Within SevenNet-0 (machine-learned potential), orthorhombic BiCu2LaO2Se2 [Cmm2, no. 35] (remark: without LO-TO splitting) is found to have a highest optical phonon frequency at Γ of 464 cm⁻¹.
Within PET-OMat-S (machine-learned potential), orthorhombic Mo3Nb [Cmcm, no. 63] is found to have an E_form of -0.07 eV atom⁻¹.
Na4Y2ScInS8 [C2/m] (on the lattice of Na4Y2ScInSe8) was studied in mBJ, where its theoretical E_gap equals 2.32 eV.
triclinic AsIn5Sb2SnTe [P1, no. 1] was studied in DFT-HSE06 (remark: doubtful: it includes the strain energy of another functional's geometry), where its E_form equals -0.24 eV atom⁻¹.
Within r²SCAN+rVV10, orthorhombic MnMo5 [Cmmm, no. 65] (remark: not the ground state) is found to have an average DOS within approximately ±0.2 eV of the Fermi level of 0.726 states/eV per atom, a spin polarization around the Fermi energy of 44.66 % and a largest on-site spin moment of 3.257 Bohr magnetons.
triclinic HfIn2Nb3 [P1, no. 1] was studied in SevenNet-l3i5 (machine-learned potential), where its volume equals 20.1 Å³ per atom.
Within DFT-r2SCAN, IrCu4Ag4 [I4/mmm] is found to have a volume of 14.4 Å³ per atom.
rhombohedral Ba4BiO6 [R-3c, no. 167] was studied in MACE-MPA-0 (machine-learned potential), where its Voigt–Reuss–Hill shear modulus equals 29.35 GPa, its modulus of elasticity (Hill average) equals 76.79 GPa, its elastic tensor component C11 equals 93.77 GPa, its elastic tensor component C12 equals 48.82 GPa, its elastic tensor component C13 equals 43.06 GPa and its elastic tensor component C33 equals 154.1 GPa.
tetragonal Ge4Li3Ni8Zn [I4/mmm, no. 139] was studied in DFT-HSE06, where its average DOS within approximately ±0.4 eV of the Fermi level equals 0.308 states/eV per atom.
Within r²SCAN+rVV10, monoclinic SSb4SeTe4 [Pm, no. 6] (remark: doubtful: it includes the strain energy of another functional's geometry) is found to have an E_form of -0.15 eV atom⁻¹.
C2H6Zn [P21/c] was studied in rVV10, where its electron effective mass equals 1.09 mₑ.
Within PET-OMat-S (machine-learned potential), orthorhombic MoZn2 [Cmcm, no. 63] is found to have a Voigt–Reuss–Hill shear modulus of 59.49 GPa, a modulus of elasticity (Hill average) of 153.8 GPa, a Poisson's ratio from the Hill-averaged bulk and shear moduli of 0.293, a v_L (polycrystal) of 4.922 km/s, a transverse sound velocity v_t of the polycrystalline aggregate of 2.663 km/s and a Debye temperature from elastic constants of 359.1 K.
hexagonal CoIn8 [P-62m, no. 189] was studied in PBEsol+DMFT, where its maximum long-time d-shell magnetic moment in the paramagnetic phase equals 0.171 Bohr magnetons, its largest unscreened (instantaneous) d-shell local moment equals 1.374 Bohr magnetons and its effective mass enhancement equals 1.181.
Within WC, monoclinic AsLa3S3 [P2_1/m, no. 11] (remark: doubtful: the gap is so narrow that the bands may be crossed or inverted) is found to have a theoretical smallest valence-to-conduction band gap at the same k-point of 0.108 eV.
NaCl-type gallium antimonide was studied in SG4, where its average DOS within approximately ±0.2 eV of the Fermi level equals 0.528 states/eV per atom and its mean Fermi speed equals 11.99 10⁵ m/s.
tetragonal ordered InSb0.2As0.8 [I4/mmm, no. 139] was studied in PET-OMat-S (machine-learned potential), where its volume equals 24.9 Å³ per atom.
tetragonal Cu3GaSn4Sr2 [P-4m2, no. 115] was studied in DFT-r2SCAN, where its E_form equals -0.38 eV atom⁻¹.
Within MS2, rhombohedral In3Mg2MnS8 [R-3m, no. 166] is found to have an average DOS within approximately ±0.4 eV of the Fermi level of 0.145 states/eV per atom, a spin polarization around the Fermi energy of 99.97 % and a largest on-site spin moment of 3.783 Bohr magnetons.
cubic AlRu7 [Fm-3m, no. 225] was studied in optB86b-vdW, where its volume equals 13.7 Å³ per atom.
Within MACE-MPA-0 (machine-learned potential), tetragonal Ga2SrZn2 [P4/nmm, no. 129] is found to have a volume of 20.9 Å³ per atom.
Ti2Si [I4/mcm] was studied in SCAN, where its average DOS within approximately ±0.2 eV of the Fermi level equals 0.455 states/eV per atom.
monoclinic Pd3Si4 [C2/m, no. 12] (+2% isotropic strain within the (100) plane) was studied in SOGGA11, where its theoretical E_gap equals 0.00 eV.
Within DFT-r2SCAN, LiNbO3-type zinc metagermanate is found to have an E_form of -1.73 eV atom⁻¹.
hexagonal NbS4W [P-6m2, no. 187] was studied in DFT (LDA), where its average DOS within approximately ±0.2 eV of the Fermi level equals 0.449 states/eV per atom.
Within DFT-r2SCAN, rhombohedral Rh4Sc3Zn [R-3m, no. 166] is found to have a volume of 15.7 Å³ per atom.
Y4AlBi5 [I4/m] was studied in PET-OMAD-S (machine-learned potential), where its lowest zone-centre optic mode frequency (negative when imaginary) equals -34.68 cm⁻¹.
monoclinic Cl2HgSSb2Se [Cm, no. 8] (+2% isotropic strain within the (100) plane) was studied in GW (G0W0@HSE06), where its theoretical E_gap equals 2.40 eV.
W4MoN5 [P-6m2] was studied in PET-OMat-S (machine-learned potential), where its elastic tensor component C44 equals 87.92 GPa, its Poisson's ratio from the Hill-averaged bulk and shear moduli equals 0.334, its v_L (polycrystal) equals 6.088 km/s, its transverse sound velocity v_t of the polycrystalline aggregate equals 3.038 km/s and its Debye temperature from elastic constants equals 466.0 K.
rhombohedral ordered Sr0.5Ca0.5O [R-3m, no. 166] (+2% isotropic strain within the (0001) plane) was studied in r²SCANh, where its theoretical smallest valence-to-conduction band gap at the same k-point equals 4.949 eV.
Within DFT-PBEsol, tetragonal O2Y2Zr [I4/mmm, no. 139] is found to have an elastic tensor component C33 of 68.28 GPa, an elastic tensor component C44 of 24.29 GPa, a Poisson's ratio from the Hill-averaged bulk and shear moduli of 0.271, a v_L (polycrystal) of 4.649 km/s, a transverse sound velocity v_t of the polycrystalline aggregate of 2.607 km/s and a Debye temperature from elastic constants of 312.1 K.
monoclinic Ag5ClTe2 [C2/m, no. 12] was studied in DFT-r2SCAN, where its electron effective mass equals 0.38 mₑ.
cubic HfMn4W [F-43m, no. 216] was studied in DFT (LDA), where its average DOS within approximately ±0.2 eV of the Fermi level equals 1.635 states/eV per atom.